Simulation summary

Formula & System & Method & Remark & Result \\
\hline
free-standing (100) slab of tetragonal (P42/nmc) ZrO₂ with 8 cation layers & Miller indices referred to a 3.6 × 3.6 × 5.2 Å cell, 4 H₂O adsorbed per 37 Å² surface cell on each side & r²SCAN+rVV10 & not checked against measurements & mean Bader charge of the cations in cation layer 1, counted inward from the surface and averaged over the two faces 2.68 e; mean Bader charge of the cations in cation layer 2, counted inward from the surface and averaged over the two faces 2.70 e; mean Bader charge of the cations in cation layer 3, counted inward from the surface and averaged over the two faces 2.69 e; mean Bader charge of the cations in cation layer 4, counted inward from the surface and averaged over the two faces 2.69 e \\
slab model of the monoclinic Hf₀.₅Zr₀.₅O₂ (111) surface (P21/c, free-standing, 5 cation layers) & Hf and Zr alternating plane by plane, 4 surface O swapped for 2 F apiece on each side of a cell of area 49 Å² & r²SCAN+rVV10 & not checked against measurements & average cation Bader charge in cation layer 1 (counted from the surface with the higher vacuum level) 2.75 e; average cation Bader charge in cation layer 2 (counted from the surface with the higher vacuum level) 2.67 e; average cation Bader charge in cation layer 3 (counted from the surface with the higher vacuum level) 2.66 e; average cation Bader charge in cation layer 4 (counted from the surface with the higher vacuum level) 2.66 e; average cation Bader charge in cation layer 5 (counted from the surface with the higher vacuum level) 2.75 e \\
a free-standing (100) film of 12 cation layers cut from monoclinic (P21/c) HfO2 & bare & r²SCAN+rVV10 & not checked against measurements & mean Bader charge of the cations in cation layer 1, counted inward from the surface and averaged over the two faces 2.57 e; mean Bader charge of the cations in cation layer 2, counted inward from the surface and averaged over the two faces 2.64 e; mean Bader charge of the cations in cation layer 3, counted inward from the surface and averaged over the two faces 2.65 e; mean Bader charge of the cations in cation layer 4, counted inward from the surface and averaged over the two faces 2.65 e; mean Bader charge of the cations in cation layer 5, counted inward from the surface and averaged over the two faces 2.65 e; mean Bader charge of the cations in cation layer 6, counted inward from the surface and averaged over the two faces 2.65 e \\
a free-standing (0001) film of 8 cation layers cut from α (corundum, R-3c) Al2O3 & indexed on a 4.8 × 4.8 × 13.0 Å cell, with 2 HF taken up on each face per 20 Å² cell & r²SCAN+rVV10 & not checked against measurements; sensitive to the arrangement of H & average cation Bader charge in cation layer 1 (counted from the surface with the higher vacuum level) 2.52 e; average cation Bader charge in cation layer 2 (counted from the surface with the higher vacuum level) 2.52 e; average cation Bader charge in cation layer 3 (counted from the surface with the higher vacuum level) 2.52 e; average cation Bader charge in cation layer 4 (counted from the surface with the higher vacuum level) 2.52 e; average cation Bader charge in cation layer 5 (counted from the surface with the higher vacuum level) 2.52 e; average cation Bader charge in cation layer 6 (counted from the surface with the higher vacuum level) 2.52 e \\